Computed values

r²SCAN-D4//PBE0-D3(BJ) run on gas-phase reaction Co(vtms)(CO)2(NO) → Co(vtms)(CO)(NO) + CO, vtms: vinyltrimethylsilane (remark: this method missed its lab check; the functionals disagree widely; the program warned about an electronic state) finished: BDE at 298 K = 144.0 kJ/mol
ωB97M(2)//PBE0-D3(BJ) run on the gas-phase reaction AlMe2Cl(NMe3) → AlMe2Cl + NMe3 (remark: this method missed its lab check) finished: BDE at 298 K = 135.4 kJ/mol
ωB97M-V//PBE0-D3(BJ) run on gas-phase reaction Mo(OiPr)6 → Mo(OiPr)5 + OiPr (remark: not checked against measurements) finished: BDE at 298 K = 203.6 kJ/mol, ΔG (298 K, 1 bar) = 139 kJ/mol, ΔG (500 K, 1 bar) = 93 kJ/mol, ΔG (700 K, 1 bar) = 49 kJ/mol
ωB97M(2)//PBE0-D3(BJ) run on gas-phase reaction MnCl3 → MnCl2 + Cl finished: BDE at 298 K = 171.8 kJ/mol
CCSD(T)//PBE0-D3(BJ) run on gas-phase reaction NbF5(AsH3) → NbF5 + AsH3 (remark: not checked against measurements) finished: BDE at 298 K = 38.7 kJ/mol
ωB97M(2)//PBE0-D3(BJ) run on the gas-phase reaction SiCl3(NHiPr) → SiCl3 + NHiPr (remark: not checked against measurements) finished: BDE at 298 K = 448.5 kJ/mol
r²SCAN-D4//PBE0-D3(BJ) run on gas-phase reaction CoCp(CO)(py) → CoCp(py) + CO, py: pyridine (remark: this method missed its lab check; a ground state's spin is unsure) finished: BDE at 298 K = 137.9 kJ/mol
ωB97M(2)//PBE0-D3(BJ) run on gas-phase reaction Ca(NEt2)2 → Ca(NEt2) + NEt2 (remark: not checked against measurements) finished: BDE at 298 K = 276.0 kJ/mol
ωB97M-V//PBE0-D3(BJ) run on gas-phase reaction Hf(OMe)3(OiPr) → Hf(OMe)3 + OiPr (remark: not checked against measurements) finished: BDE at 298 K = 493.0 kJ/mol, ΔG (298 K, 1 bar) = 432 kJ/mol, ΔG (500 K, 1 bar) = 386 kJ/mol, ΔG (700 K, 1 bar) = 340 kJ/mol
r²SCAN-D4//PBE0-D3(BJ) run on gas-phase reaction GaCl3(PH3) → GaCl3 + PH3 (remark: this method missed its lab check) finished: BDE at 298 K = 69.7 kJ/mol
CCSD(T)//PBE0-D3(BJ) run on gas-phase reaction ZnCl(SMe) → ZnCl + SMe (remark: not checked against measurements) finished: BDE at 298 K = 327.0 kJ/mol
ωB97M-V//PBE0-D3(BJ) run on gas-phase reaction ZnMe(NiPr2) → ZnMe + NiPr2 (remark: not checked against measurements; unsure, as CCSD(T) disagrees) finished: BDE at 298 K = 301.0 kJ/mol, ΔG (298 K, 1 bar) = 252 kJ/mol, ΔG (500 K, 1 bar) = 216 kJ/mol, ΔG (700 K, 1 bar) = 180 kJ/mol